First-principles data

crystal  space group  system  theory  calculated band gap [eV]  observed
CuAu-ordered InGaSb2  P-4m2, no. 115  +2.4% [100] uniaxial strain, lateral dimensions fixed  WC  0.00  unstrained Ga0.5In0.5Sb (alloy, F-43m): band gap = 0.43 eV